DFT results

formula, system, functional, remark, result
gaseous Ir(OH), name: hydroxoiridium, ωB97M-V//ωB97X-D3(BJ), "not a one-electron transition, so may not be a spectrum's first strong band", change in cation energy upon geometry optimization from the neutral structure -0.05 eV
gaseous Zn(iBu), name: isobutylzinc, ωB97M-V//ωB97X-D3(BJ), -, "change in cation energy upon geometry optimization from the neutral structure -0.16 eV; ΔE_relax (anion, neutral geometry → anion geometry) -0.05 eV"
gaseous Te(iPr)Cl, name: chloro(isopropyl)tellurium, ωB97M-V//ωB97X-D3(BJ), -, "change in cation energy upon geometry optimization from the neutral structure -0.08 eV; ΔE_relax (anion, neutral geometry → anion geometry) -1.15 eV"
gaseous MnCp2, name: bis(cyclopentadienyl)manganese, ωB97M-V//ωB97X-D3(BJ), a ground state's spin is unsure, "change in cation energy upon geometry optimization from the neutral structure 0.00 eV; ΔE_relax (anion, neutral geometry → anion geometry) -0.12 eV"
gaseous CHF2O, name: difluoromethoxy radical, ωB97M-V//ωB97X-D3(BJ), -, "energy change of the cation on relaxation from the neutral geometry (with rearrangement) -5.93 eV; ΔE_relax (anion, neutral geometry → anion geometry) -0.61 eV"
gaseous SO3, name: sulfur trioxide, ωB97M-V//ωB97X-D3(BJ), -, "change in cation energy upon geometry optimization from the neutral structure -0.05 eV; ΔE_relax (anion, neutral geometry → anion geometry) -1.62 eV"
gaseous YHEt2, name: diethylhydridoyttrium, ωB97M-V//ωB97X-D3(BJ), -, energy change of the cation on relaxation from the neutral geometry (with rearrangement) -0.89 eV
gaseous Ni(CO)2(PH3), name: dicarbonyl(phosphine)nickel, ωB97M-V//ωB97X-D3(BJ), -, "change in cation energy upon geometry optimization from the neutral structure -0.64 eV; ΔE_relax (anion, neutral geometry → anion geometry) -0.16 eV"